Formula; Space group; Case; Functional; Remark; Maximum zone-center phonon frequency (no LO-TO splitting) [1/cm]; measured
Mg2PbGeBi4; I-4; -; PBEsol; without LO-TO splitting; 238; -
Ni5Al3; Cmmm; -; CHGNet 0.3.0 (machine-learned potential); "doubtful: it relaxed to a cell whose proportions differ from the given one's by over 8%; without LO-TO splitting"; 367; -
CdSn3Se4; P4/mmm; -; r2SCAN; without LO-TO splitting; 148; -
Al4N3Sb; Pm, No. 6; -; PBEsol; without LO-TO splitting; 786; -
Rb2CdF4; I4/mmm; -; MACE-MPA-0 (machine-learned potential); without LO-TO splitting; 380; -
Y6AlGaN2; Fm-3m, No. 225; applied [110]–[001] shear of +6.75%; PET-OMat-S (machine-learned potential); without LO-TO splitting; 428; -
TiPd2Zn3; P4mm, No. 99; -; PBEsol; without LO-TO splitting; 249; -
CaMgIn; P4/nmm, No. 129; at 2 GPa; r2SCAN; without LO-TO splitting; 254; -
ZnAl5; P-1, No. 2; -; PBEsol; without LO-TO splitting; 329; -
Ga5AlP4Bi2; Pmm2, No. 25; -; r2SCAN; without LO-TO splitting; 403; -
rutile ruthenia; -; -; LDA; without LO-TO splitting; 740; highest zone-centre phonon 716 cm⁻¹ (rutile, single crystal, B2g, highest of Raman-active modes only, Raman scattering)
Zr4MgSn; I422; -; PBEsol; without LO-TO splitting; 348; -
LiGaSeS; I2_12_12_1, No. 24; under biaxial strain of +1.5% in the (001) plane; r2SCAN; without LO-TO splitting; 344; -
Kr; P63/mmc; at 3 GPa; rVV10; without LO-TO splitting; 113; -
NbCuNi6; Cmmm; -; PET-OMat-S (machine-learned potential); without LO-TO splitting; 269; -
TiSnTaSe6; P3m1, No. 156; -; rVV10; without LO-TO splitting; 268; -
Al3P2N; I-4m2, No. 119; -; PET-OMat-S (machine-learned potential); without LO-TO splitting; 525; -
Cd2Mg5O7; R3m, No. 160; -; MACE-MPA-0+D3(BJ) (machine-learned potential); without LO-TO splitting; 611; -
SrCuAgSiSSe3; P1; -; MACE-MPA-0 (machine-learned potential); without LO-TO splitting; 439; -
LiYS2; I4_1/amd, No. 141; under biaxial strain of +0.8% in the (001) plane; r2SCAN; without LO-TO splitting; 279; -
Hg2ZnSeTe2; Imm2, No. 44; uniaxial strain ∥ [100]: -1.2%; PET-OMAD-S (machine-learned potential); without LO-TO splitting; 182; -
Mg6La4AgAu; Fmm2, No. 42; -; PBEsol; without LO-TO splitting; 263; -
SrMgZnGa2; I-4m2, No. 119; at 2 GPa; PET-OMat-S (machine-learned potential); without LO-TO splitting; 244; -
Pt2B; Pnnm; -; r2SCAN; without LO-TO splitting; 586; -